First-principles data

Compound  Symmetry  Method  Result  lab value
C₁₅H₂₆O₃S  P1  r2SCAN+rVV10  dE_g/dP 24.9 meV/GPa; calculated change in band gap per unit volumetric strain -0.29 eV; calculated slope of the minimum direct gap vs. ln(V/V_0) -0.18 eV; B 11.5 GPa  -
perovskite lanthanum scandate  -  DFT-r2SCAN  dE_g/dP 10.7 meV/GPa; calculated change in band gap per unit volumetric strain -1.79 eV; calculated slope of the minimum direct gap vs. ln(V/V_0) -1.79 eV; B 167 GPa  -
FrMgI₃  P6₃/mmc  r2SCAN+rVV10  dE_g/dP -68.2 meV/GPa; calculated change in band gap per unit volumetric strain 1.04 eV; calculated slope of the minimum direct gap vs. ln(V/V_0) 0.73 eV; B 15.3 GPa  -
Ba2AgInTe5  Cmc21  r2SCAN+rVV10  dE_g/dP 21.8 meV/GPa; calculated change in band gap per unit volumetric strain -0.66 eV; calculated slope of the minimum direct gap vs. ln(V/V_0) -0.71 eV; B 30.4 GPa  -
C₁₀H₁₀N₈Ni  P1̄  r2SCAN+rVV10  dE_g/dP -34.5 meV/GPa; calculated change in band gap per unit volumetric strain 0.40 eV; calculated slope of the minimum direct gap vs. ln(V/V_0) 0.35 eV; logarithmic derivative of the magnetic moment with respect to volume -0.01; B 11.6 GPa  -
TeF6  Pnma  r2SCAN+rVV10  dE_g/dP -61.6 meV/GPa; calculated change in band gap per unit volumetric strain 0.85 eV; calculated slope of the minimum direct gap vs. ln(V/V_0) 0.85 eV; B 13.7 GPa  -
MgNi₂O₄  I4₁/a  r2SCAN+U  dE_g/dP 5.6 meV/GPa; calculated change in band gap per unit volumetric strain -0.99 eV; calculated slope of the minimum direct gap vs. ln(V/V_0) -1.40 eV; logarithmic derivative of the magnetic moment with respect to volume 0.99; B 177 GPa  -
BaSrZnP₂  Cmc2₁  r2SCAN+rVV10  dE_g/dP -21.2 meV/GPa; calculated change in band gap per unit volumetric strain 1.01 eV; calculated slope of the minimum direct gap vs. ln(V/V_0) -2.14 eV; B 47.4 GPa  -
Cs₂CuBrCl₆  I4/mmm  r2SCAN+rVV10  dE_g/dP -62.4 meV/GPa; calculated change in band gap per unit volumetric strain 1.15 eV; calculated slope of the minimum direct gap vs. ln(V/V_0) 1.15 eV; B 18.5 GPa  -
wurtzite BP  P63mc  DFT-r2SCAN  dE_g/dP -28.0 meV/GPa; calculated change in band gap per unit volumetric strain 4.75 eV; calculated slope of the minimum direct gap vs. ln(V/V_0) -0.07 eV; B 170 GPa  BP (F-43m): bulk modulus 169 GPa
AgCu₂NbSe₄  P4̄2m  r2SCAN+rVV10  dE_g/dP -21.2 meV/GPa; calculated change in band gap per unit volumetric strain 0.74 eV; calculated slope of the minimum direct gap vs. ln(V/V_0) 0.97 eV; B 35.1 GPa  -
Nb2O2(Se2O5)(SeO3)2  Pc  DFT-r2SCAN  dE_g/dP -15.3 meV/GPa; calculated change in band gap per unit volumetric strain 0.53 eV; calculated slope of the minimum direct gap vs. ln(V/V_0) 0.38 eV; B 34.8 GPa  -
CrF₄ (chromium tetrafluoride)  P2₁/c  r2SCAN+U+rVV10  dE_g/dP -16.0 meV/GPa; calculated change in band gap per unit volumetric strain 0.49 eV; calculated slope of the minimum direct gap vs. ln(V/V_0) 0.40 eV; logarithmic derivative of the magnetic moment with respect to volume 0.04; B 30.6 GPa  -
Bi₂MnF₁₂  P1  r2SCAN+U  dE_g/dP -88.0 meV/GPa; calculated change in band gap per unit volumetric strain 2.09 eV; calculated slope of the minimum direct gap vs. ln(V/V_0) 2.01 eV; logarithmic derivative of the magnetic moment with respect to volume 0.02; B 23.7 GPa  -
CaGeSe₂  P4/mmm  DFT-r2SCAN  dE_g/dP -44.2 meV/GPa; calculated change in band gap per unit volumetric strain 2.51 eV; calculated slope of the minimum direct gap vs. ln(V/V_0) 2.51 eV; B 56.9 GPa  -
mercury indium sulfide thiospinel  -  DFT-r2SCAN  dE_g/dP 73.1 meV/GPa; calculated change in band gap per unit volumetric strain -5.29 eV; calculated slope of the minimum direct gap vs. ln(V/V_0) -6.06 eV; B 72.4 GPa  -
rhombohedral perovskite barium cerate  -  DFT-r2SCAN  dE_g/dP 11.4 meV/GPa; calculated change in band gap per unit volumetric strain -1.34 eV; calculated slope of the minimum direct gap vs. ln(V/V_0) -1.34 eV; B 118 GPa  -
monoclinic tungsten dioxide  P2₁/c  r2SCAN+U  dE_g/dP -4.5 meV/GPa; calculated change in band gap per unit volumetric strain 1.04 eV; calculated slope of the minimum direct gap vs. ln(V/V_0) 0.86 eV; logarithmic derivative of the magnetic moment with respect to volume 4.15; B 231 GPa  -
C₁₆H₄₈Si₈  P1̄  r2SCAN+rVV10  dE_g/dP 8.2 meV/GPa; calculated change in band gap per unit volumetric strain -0.07 eV; calculated slope of the minimum direct gap vs. ln(V/V_0) -0.38 eV; B 7.9 GPa  -
HfPtSn  F4̄3m  DFT-r2SCAN  dE_g/dP 9.3 meV/GPa; calculated change in band gap per unit volumetric strain -1.43 eV; calculated slope of the minimum direct gap vs. ln(V/V_0) -1.14 eV; B 153 GPa  -
Cu₃In₃O₈  P2₁/c  DFT-r2SCAN  dE_g/dP 5.3 meV/GPa; calculated change in band gap per unit volumetric strain -0.75 eV; calculated slope of the minimum direct gap vs. ln(V/V_0) -1.31 eV; logarithmic derivative of the magnetic moment with respect to volume 0.21; B 141 GPa  -
AgScSe₂  R3m  DFT-r2SCAN  dE_g/dP -48.5 meV/GPa; calculated change in band gap per unit volumetric strain 3.00 eV; calculated slope of the minimum direct gap vs. ln(V/V_0) 2.07 eV; B 61.9 GPa  -
AuBS2  C2/c  r2SCAN+rVV10  dE_g/dP -134 meV/GPa; calculated change in band gap per unit volumetric strain 2.40 eV; calculated slope of the minimum direct gap vs. ln(V/V_0) 3.09 eV; B 17.9 GPa  -
Ca3AsP2  P-62m  r2SCAN+rVV10  dE_g/dP -5.4 meV/GPa; calculated change in band gap per unit volumetric strain 0.30 eV; calculated slope of the minimum direct gap vs. ln(V/V_0) 0.62 eV; B 55.5 GPa  -
LiAlCr₄Te₈  F4̄3m  r2SCAN+rVV10  dE_g/dP -37.0 meV/GPa; calculated change in band gap per unit volumetric strain 1.89 eV; calculated slope of the minimum direct gap vs. ln(V/V_0) 2.27 eV; logarithmic derivative of the magnetic moment with respect to volume 0.60; B 51.1 GPa  -
Ba₃Bi₂O  Pbam  r2SCAN+rVV10  dE_g/dP 72.4 meV/GPa; calculated change in band gap per unit volumetric strain -2.33 eV; calculated slope of the minimum direct gap vs. ln(V/V_0) -1.86 eV; B 32.2 GPa  -
Na₃FeF₆ (sodium hexafluoroferrate(III))  P2₁/c  r2SCAN+U  dE_g/dP -0.8 meV/GPa; calculated change in band gap per unit volumetric strain 0.04 eV; calculated slope of the minimum direct gap vs. ln(V/V_0) 0.04 eV; logarithmic derivative of the magnetic moment with respect to volume 0.00; B 52.4 GPa  -
FrVOCl₄  C2  r2SCAN+U+rVV10  dE_g/dP -12.3 meV/GPa; calculated change in band gap per unit volumetric strain 0.16 eV; calculated slope of the minimum direct gap vs. ln(V/V_0) 0.14 eV; B 12.8 GPa  -
C₁₂H₁₄Cu₃I₃N₄S  P1̄  r2SCAN+rVV10  dE_g/dP -43.1 meV/GPa; calculated change in band gap per unit volumetric strain 0.63 eV; calculated slope of the minimum direct gap vs. ln(V/V_0) 0.60 eV; B 14.6 GPa  -
Sr₄F₉  I4/mmm  DFT-r2SCAN  dE_g/dP -2.9 meV/GPa; calculated change in band gap per unit volumetric strain 0.21 eV; calculated slope of the minimum direct gap vs. ln(V/V_0) 0.06 eV; logarithmic derivative of the magnetic moment with respect to volume 0.04; B 73.9 GPa  -
Sr₂Zn₃O₅  Immm  DFT-r2SCAN  dE_g/dP 5.2 meV/GPa; calculated change in band gap per unit volumetric strain -0.62 eV; calculated slope of the minimum direct gap vs. ln(V/V_0) 3.08 eV; B 119 GPa  -
AgIn₃P₂Se₂  P4̄m2  r2SCAN+rVV10  dE_g/dP 49.9 meV/GPa; calculated change in band gap per unit volumetric strain -3.08 eV; calculated slope of the minimum direct gap vs. ln(V/V_0) -3.08 eV; B 61.8 GPa  -